Relaxed structures from a DFT study of SiH3SiHSiH3 adsorbed on Si-terminated MnP-type RhSi(011) (axes b < a < c) precovered with 4.4 CH2CHCH2 per nm²

They can include metastable forms and reference structures, such as a clean host or a free molecule. Learned potentials proposed many of the starting structures, and made any amorphous part.

A slab (C21H42Rh48Si51), relaxed in rev-vdW-DF2 with the first 48 atoms held:
162
Lattice="13.2151 0 0 -5.5688 11.9845 0 0 0 25" pbc="T T F"
Si 12.645 1.027 6
Si 5.431 1.414 6
Si 7.949 4.023 6
Si 0.735 4.41 6
Si 3.253 7.019 6
Si 9.255 7.406 6
Si -1.443 10.016 6
Si 4.559 10.403 6
Rh 10.353 0.718 6.726
Rh 1.421 2.201 6.726
Rh 5.657 3.714 6.726
Rh 9.94 5.197 6.726
Rh 0.961 6.71 6.726
Rh 5.244 8.194 6.726
Rh -3.735 9.707 6.726
Rh 0.548 11.19 6.726
Rh 3.475 0.243 6.992
Rh 7.711 1.756 6.992
Rh -1.221 3.239 6.992
Rh 3.015 4.752 6.992
Rh 7.298 6.235 6.992
Rh -1.681 7.748 6.992
Rh 2.602 9.231 6.992
Rh 6.838 10.744 6.992
Si 3.701 2.543 7.718
Si 9.702 2.93 7.718
Si -0.995 5.539 7.718
Si 5.006 5.926 7.718
Si 7.524 8.535 7.718
Si 0.31 8.922 7.718
Si 2.828 11.531 7.718
Si -4.386 11.918 7.718
Si 0.161 2.173 8.795
Si 6.162 2.559 8.795
Si 8.68 5.169 8.795
Si 1.466 5.556 8.795
Si 3.984 8.165 8.795
Si -3.23 8.552 8.795
Si -0.712 11.161 8.795
Si 5.289 11.548 8.795
Rh 6.848 0.35 9.521
Rh 11.084 1.863 9.521
Rh 2.152 3.346 9.521
Rh 6.388 4.859 9.521
Rh -2.544 6.343 9.521
Rh 1.692 7.856 9.521
Rh 5.975 9.339 9.521
Rh -3.004 10.852 9.521
Rh 4.243 1.393 9.688
Rh 8.451 2.949 9.738
Rh -0.941 8.925 9.736
Rh 3.372 10.395 9.72
Rh -0.514 4.361 9.771
Rh 3.749 5.938 9.804
Rh 8.048 7.398 9.765
Rh 7.591 11.945 9.764
Si 1.98 1.098 10.393
Si 1.09 10.066 10.442
Si 9.104 0.735 10.458
Si 4.426 3.724 10.456
Si -0.23 6.663 10.544
Si 8.259 9.691 10.492
Si 10.417 4.066 10.58
Si 5.767 7.057 10.587
Si 11.593 0.846 11.625
Si 0.901 3.466 11.554
Si -2.52 9.737 11.636
Si 5.641 0.417 11.666
Si 6.989 3.839 11.7
Si 9.364 6.365 11.658
Si 2.255 6.789 11.722
Si 4.732 9.331 11.66
Rh 3.273 0.132 12.093
Rh -1.706 7.501 12.144
Rh 7.694 1.541 12.201
Rh 2.383 9.15 12.195
Rh 6.752 10.58 12.177
Rh 2.89 4.512 12.341
Rh 7.082 6.164 12.346
Rh 0.649 1.118 12.397
Rh 4.989 2.608 12.376
Rh -0.284 10.119 12.373
Rh 4.127 11.561 12.425
Rh -1.326 3.139 12.518
Rh 8.788 8.549 12.578
Rh 9.178 4.057 12.699
Rh 4.479 7.12 12.651
Rh 0.313 5.676 12.934
Si -2.089 5.362 13.152
Si -4.225 10.99 13.219
Si 1.846 11.303 13.2
Si 5.208 4.86 13.3
Si 0.484 8.06 13.315
Si 9.806 1.825 13.431
Si 2.831 2.105 13.385
Si 6.503 8.434 13.42
H 5.632 11.138 13.391
H -1.274 3.053 14.197
Si 0.284 2.358 14.319
Si 1.642 4.292 14.338
H 7.142 3.597 14.443
H -2.331 8.982 14.361
H 2.532 6.675 14.74
H 9.649 6.954 14.668
C -3.378 9.079 14.663
C -0.015 10.344 14.655
C 8.179 3.75 14.756
C 3.487 7.19 14.823
C 9.127 7.899 14.788
H -1.043 10.706 14.757
H -2.163 5.418 14.914
H 3.884 0.7 15.021
H 3.425 8.266 14.993
C 0.219 8.92 15.044
H 6.581 10.237 15.032
C -3.82 10.457 15.02
C 1.059 11.319 14.955
C 4.658 6.524 15.124
H 6.266 0.355 15.154
H 11.237 0.849 15.193
C 3.504 1.719 15.212
C 4.945 5.071 15.196
Si -0.57 5.526 15.193
H 7.805 5.814 15.248
C 6.124 9.254 15.22
H 5.036 9.428 15.165
C 10.312 1.443 15.267
H 4.394 2.365 15.316
H 8.51 2.854 15.279
H 5.509 7.133 15.403
H 8.211 7.851 15.367
H 4.092 4.463 15.512
H -0.665 8.497 15.538
H -3.02 11.044 15.491
H -0.043 1.647 15.596
C 8.374 4.935 15.57
H 10.59 2.424 15.698
H 2.113 4.681 15.711
H 1.095 8.788 15.703
H -4.712 10.486 15.658
H 1.757 10.996 15.737
H 5.818 4.864 15.826
H -0.559 4.304 16.073
H -0.598 6.682 16.134
C 9.364 0.746 16.185
H 8.36 1.173 16.289
H 1.892 0.98 16.517
C 2.689 1.727 16.456
C 6.519 8.815 16.593
C 9.173 5.039 16.655
H 7.573 8.954 16.86
H 5.094 11.198 16.883
C 4.105 11.658 16.921
H 9.753 4.189 17.024
H 9.252 5.972 17.217
H 4.641 8.209 17.401
C 2.866 2.546 17.5
H 3.654 3.304 17.51
C 5.711 8.357 17.56
H 3.383 11.211 17.608
H 2.228 2.484 18.382
H 6.101 8.118 18.55

A slab (C21H42Rh48Si51), relaxed in rev-vdW-DF2 with the first 48 atoms held:
162
Lattice="13.2151 0 0 -5.5688 11.9845 0 0 0 25" pbc="T T F"
Si 12.645 1.027 6
Si 5.431 1.414 6
Si 7.949 4.023 6
Si 0.735 4.41 6
Si 3.253 7.019 6
Si 9.255 7.406 6
Si -1.443 10.016 6
Si 4.559 10.403 6
Rh 10.353 0.718 6.726
Rh 1.421 2.201 6.726
Rh 5.657 3.714 6.726
Rh 9.94 5.197 6.726
Rh 0.961 6.71 6.726
Rh 5.244 8.194 6.726
Rh -3.735 9.707 6.726
Rh 0.548 11.19 6.726
Rh 3.475 0.243 6.992
Rh 7.711 1.756 6.992
Rh -1.221 3.239 6.992
Rh 3.015 4.752 6.992
Rh 7.298 6.235 6.992
Rh -1.681 7.748 6.992
Rh 2.602 9.231 6.992
Rh 6.838 10.744 6.992
Si 3.701 2.543 7.718
Si 9.702 2.93 7.718
Si -0.995 5.539 7.718
Si 5.006 5.926 7.718
Si 7.524 8.535 7.718
Si 0.31 8.922 7.718
Si 2.828 11.531 7.718
Si -4.386 11.918 7.718
Si 0.161 2.173 8.795
Si 6.162 2.559 8.795
Si 8.68 5.169 8.795
Si 1.466 5.556 8.795
Si 3.984 8.165 8.795
Si -3.23 8.552 8.795
Si -0.712 11.161 8.795
Si 5.289 11.548 8.795
Rh 6.848 0.35 9.521
Rh 11.084 1.863 9.521
Rh 2.152 3.346 9.521
Rh 6.388 4.859 9.521
Rh -2.544 6.343 9.521
Rh 1.692 7.856 9.521
Rh 5.975 9.339 9.521
Rh -3.004 10.852 9.521
Rh 4.237 1.401 9.716
Rh 8.432 2.93 9.702
Rh 8.052 7.387 9.688
Rh -0.952 8.915 9.736
Rh 3.344 10.366 9.746
Rh 7.565 11.924 9.719
Rh -0.47 4.403 9.804
Rh 3.748 5.91 9.81
Si 1.959 1.076 10.433
Si 9.09 0.727 10.455
Si 10.444 4.069 10.472
Si -0.263 6.711 10.51
Si 5.764 7.073 10.461
Si 8.255 9.705 10.45
Si 1.073 10.072 10.486
Si 4.446 3.684 10.57
Si 11.582 0.756 11.639
Si 0.967 3.402 11.61
Si 9.427 6.392 11.606
Si 2.212 6.75 11.642
Si 4.766 9.38 11.634
Si 5.607 0.49 11.716
Si 6.908 3.788 11.698
Si -2.454 9.828 11.691
Rh 7.127 6.167 12.136
Rh 3.274 0.166 12.168
Rh 7.686 1.574 12.174
Rh -1.751 7.582 12.213
Rh 6.817 10.541 12.153
Rh 0.641 1.093 12.39
Rh -1.38 3.055 12.403
Rh 9.199 4.098 12.416
Rh 8.832 8.599 12.399
Rh 2.462 9.057 12.389
Rh -0.169 10.15 12.409
Rh 4.082 11.564 12.391
Rh 2.912 4.575 12.48
Rh 4.46 7.103 12.489
Rh 4.952 2.664 12.667
Rh 0.207 5.526 12.654
Si 6.594 8.309 13.171
Si 9.808 1.869 13.341
Si 2.621 2.218 13.323
Si -2.197 5.416 13.287
Si 0.428 7.944 13.302
Si -4.224 10.917 13.292
Si 1.785 11.34 13.313
H -0.705 1.914 13.437
Si 5.341 4.975 13.379
Si -0.322 3.888 14.381
Si 1.882 5.431 14.395
C -1.934 7.698 14.428
C 3.429 8.952 14.408
H -2.639 8.527 14.535
H 3.82 9.964 14.537
H 5.289 0.607 14.611
C 4.494 7.981 14.574
H 2.098 6.891 14.719
C 5.414 1.681 14.757
H 0.715 2.937 14.847
H 6.415 2.076 14.895
H 8 4.237 14.943
C -2.528 6.381 14.9
C -0.552 8.073 14.946
C 5.856 8.52 14.92
H 9.593 6.461 15.024
H 2.549 8.754 15.025
H 6.414 6.195 15.116
H 4.213 7.045 15.066
C 2.959 1.905 15.195
C 4.338 2.42 15.171
C 6.021 5.172 15.198
H 5.827 9.58 15.215
C -4.412 10.934 15.225
H 2.935 0.819 15.337
H 12.078 0.986 15.333
C 10.043 1.839 15.262
H -0.555 9.113 15.307
C 1.943 11.533 15.256
H 7.838 10.437 15.414
H 3.013 11.323 15.419
H 1.017 0.021 15.461
H 7.393 0.617 15.457
H 10.32 2.88 15.507
H 4.494 3.438 15.52
H -1.139 4.094 15.623
H 9.07 1.643 15.733
C 7.162 4.329 15.654
H 6.379 7.95 15.701
C 11.076 0.896 15.773
H -2.088 5.998 15.832
H -0.195 7.417 15.758
H 2.31 2.397 15.926
H 5.225 5.198 15.963
H -2.338 10.768 15.977
C -3.344 10.339 16.072
C 1.135 10.746 16.224
H 1.318 9.668 16.255
Si 1.853 4.997 16.733
C 5.316 11.948 16.716
C 7.26 3.751 16.858
C -3.522 9.317 16.918
H 8.715 8.846 17.05
H 6.133 11.305 17.049
H 5.593 0.335 17.133
C 0.243 11.25 17.089
H 8.146 3.188 17.153
H 3.269 5.104 17.219
H 4.35 11.817 17.212
H 1.277 3.729 17.273
H 1.101 6.145 17.335
H -2.694 8.909 17.501
H 6.454 3.827 17.593
H -0.29 10.604 17.789

A slab (C21H35Rh48Si48), relaxed in rev-vdW-DF2 with the first 48 atoms held:
152
Lattice="13.2151 0 0 -5.5688 11.9845 0 0 0 25" pbc="T T F"
Si 12.645 1.027 6
Si 5.431 1.414 6
Si 7.949 4.023 6
Si 0.735 4.41 6
Si 3.253 7.019 6
Si 9.255 7.406 6
Si -1.443 10.016 6
Si 4.559 10.403 6
Rh 10.353 0.718 6.726
Rh 1.421 2.201 6.726
Rh 5.657 3.714 6.726
Rh 9.94 5.197 6.726
Rh 0.961 6.71 6.726
Rh 5.244 8.194 6.726
Rh -3.735 9.707 6.726
Rh 0.548 11.19 6.726
Rh 3.475 0.243 6.992
Rh 7.711 1.756 6.992
Rh -1.221 3.239 6.992
Rh 3.015 4.752 6.992
Rh 7.298 6.235 6.992
Rh -1.681 7.748 6.992
Rh 2.602 9.231 6.992
Rh 6.838 10.744 6.992
Si 3.701 2.543 7.718
Si 9.702 2.93 7.718
Si -0.995 5.539 7.718
Si 5.006 5.926 7.718
Si 7.524 8.535 7.718
Si 0.31 8.922 7.718
Si 2.828 11.531 7.718
Si -4.386 11.918 7.718
Si 0.161 2.173 8.795
Si 6.162 2.559 8.795
Si 8.68 5.169 8.795
Si 1.466 5.556 8.795
Si 3.984 8.165 8.795
Si -3.23 8.552 8.795
Si -0.712 11.161 8.795
Si 5.289 11.548 8.795
Rh 6.848 0.35 9.521
Rh 11.084 1.863 9.521
Rh 2.152 3.346 9.521
Rh 6.388 4.859 9.521
Rh -2.544 6.343 9.521
Rh 1.692 7.856 9.521
Rh 5.975 9.339 9.521
Rh -3.004 10.852 9.521
Rh 8.44 2.934 9.693
Rh 8.052 7.381 9.711
Rh -0.948 8.922 9.706
Rh 4.248 1.419 9.753
Rh -0.466 4.385 9.753
Rh 3.75 5.932 9.844
Rh 3.367 10.389 9.752
Rh 7.58 11.943 9.758
Si 9.106 0.73 10.433
Si 8.235 9.706 10.442
Si 1.965 1.101 10.462
Si 10.466 4.072 10.487
Si -0.28 6.71 10.455
Si 5.767 7.077 10.5
Si 1.063 10.071 10.492
Si 4.423 3.704 10.584
Si 6.934 3.76 11.619
Si 5.606 0.406 11.692
Si 11.595 0.767 11.668
Si 1.014 3.434 11.657
Si 9.447 6.381 11.673
Si 2.216 6.777 11.668
Si 4.766 9.321 11.703
Si -2.411 9.766 11.652
Rh 7.691 1.53 12.121
Rh -1.716 7.552 12.133
Rh 3.254 0.138 12.212
Rh 7.132 6.146 12.175
Rh 2.401 9.115 12.215
Rh 6.802 10.514 12.201
Rh 0.593 1.116 12.435
Rh -1.329 3.11 12.376
Rh 9.194 4.092 12.407
Rh 0.26 5.602 12.426
Rh 8.82 8.577 12.389
Rh 4.094 11.498 12.396
Rh 2.975 4.623 12.518
Rh -0.2 10.124 12.452
Rh 4.993 2.541 12.616
Rh 4.47 7.09 12.607
Si -4.197 10.883 13.025
Si 9.839 1.9 13.198
Si 1.817 11.298 13.215
Si 2.689 2.289 13.277
Si 5.402 4.904 13.289
Si -2.098 5.354 13.265
Si 0.356 7.919 13.305
Si 6.593 8.252 13.299
C -0.457 3.064 14.412
C 0.395 1.887 14.491
H 7.106 2.478 14.458
C 3.528 7.851 14.538
H 2.517 8.252 14.452
H 0.095 3.998 14.593
C 2.766 5.37 14.582
C 6.084 2.781 14.714
H 1.715 5.658 14.668
C 3.721 6.473 14.749
C 3.966 11.797 14.679
H 5.363 0.744 14.786
H -0.129 0.974 14.814
H 4.708 10.999 14.795
C 5.122 1.804 14.889
C 9.994 1.187 14.993
C 1.811 2.045 14.974
H -1.357 3.017 15.03
C 5.861 4.225 15.037
H 4.234 8.549 14.989
C 2.559 11.437 15.005
H 2.99 4.521 15.234
C -2.355 5.626 15.167
C 6.822 8.274 15.229
H 11.043 1.211 15.323
H 4.626 6.23 15.31
H -2.69 6.672 15.265
H -0.932 7.797 15.27
C 0.17 7.842 15.251
H 7.891 7.986 15.283
H 2.188 1.093 15.384
H 6.768 4.715 15.416
H 4.22 2.037 15.454
H 2.487 10.451 15.479
H 7.613 0.207 15.622
H -1.347 5.567 15.616
H 0.54 6.881 15.643
H 7.231 10.4 15.587
H 9.355 1.708 15.723
H 1.927 2.844 15.728
H 6.247 7.458 15.696
H 5.049 4.329 15.773
H 10.17 3.655 15.88
C 9.935 4.723 15.903
C 6.611 9.563 15.936
H 0.187 9.945 15.879
C 0.605 8.96 16.121
C 8.879 5.115 16.625
H 8.601 6.169 16.71
C 5.737 9.778 16.928
H 8.269 4.396 17.174
C 1.432 8.84 17.168
H 5.098 8.979 17.313
H 1.861 7.872 17.442
H 5.632 10.76 17.392
H 1.707 9.697 17.785
